| Formula | Space group | lab value | Method | Remark | Formation energy from the elements [eV/atom] |
|---|---|---|---|---|---|
| ZnAgF$_{3}$ | Pnma, no. 62 | - | DFT (LDA) | - | -2.0 |
| In$_{5}$Cu$_{2}$ | I4/mmm, no. 139 | - | PET-OMat-S (machine-learned potential) | - | 0.1 |
| GaS | F$\bar{4}$3m, no. 216 | GaS (P63/mmc): formation enthalpy = -46.4 kcal/mol (298 K, combustion calorimetry) | PBE+D3(BJ) | - | -0.3 |
| AuO$_{2}$ | Fm$\bar{3}$m, no. 225 | - | MACE-MPA-0 (machine-learned potential) | - | 0.2 |
| CrVB$_{7}$C | Pm, no. 6 | - | DFT-PBEsol | - | -0.2 |
| Sn$_{8}$AuNi | C222, no. 21 | - | DFT-PBEsol | doubtful: it includes the strain energy of another functional's geometry | -0.1 |
| TaPt$_{6}$GeSi | P$\bar{6}$, no. 174 | - | PW91 | - | -0.4 |
| Ni$_{2}$K$_{4}$Rb$_{2}$O$_{5}$ | P4$_{2}$/mnm, no. 136 | - | PBE+U | - | -1.3 |